{"formula": "amorphous GeSe2", "case": "reaction Se-Se + H2S → Se-SH + H-Se of one molecule with one Se-Se bond, at one 2.36 Å bond picked as typical, with the attacked Se bonded to 1 Ge and 1 Se, and the leaving Se to 1 Se and 1 Ge at an angle of 101° to the bond, at the transition state", "xc": "r2SCAN+rVV10", "remark": "a learned potential made the glass; other bonds change too; the highest of 2 saddles; a higher saddle may lie on the way", "Bader charge of the attacked Se [e]": -0.19, "Bader charge of the leaving Se [e]": 0.12, "Bader charge of the molecule's S [e]": -0.27, "Bader charge of the transferred H [e]": 0.01}